{"formula": "rutile-type NiF2", "lab value": "a = 4.65, c = 3.083 Å (rutile), density = 4.7 g/cm³ (298 K)", "xc": "PBEsol", "remark": "doubtful", "lattice constant a [Å]": 4.567, "lattice constant c [Å]": 3.065, "density [g/cm³]": 5.024, "mean distance to the nearest neighbour [Å]": 1.950, "shortest distance between two atoms [Å]": 1.950}
{"formula": "TaVN2", "sg": "Imm2", "case": "(100) surface, 5.7 Å film", "xc": "r²SCAN+rVV10", "density of states within about 0.2 eV of the Fermi level [states/eV per atom]": 0.735}
{"formula": "TiN", "case": "O substitutional on N (ON), substitution level 1/16", "xc": "MACE-MPA-0 (machine-learned potential)", "substitution energy [eV]": -1.7}
{"formula": "TlGaSeTe", "sg": "P3m1", "case": "two-dimensional crystal, 2-layer stack", "xc": "PBE+D3(BJ)", "remark": "doubtful", "electron affinity [eV]": 5.0}